At the TASK level, NaLiSeO4 [I-4] shows a m$_{e}$* of 1.03 m_0.
At the GGA-PBEsol level, NaScMnCl6 [P312] shows a formation enthalpy of -1.75 eV per atom.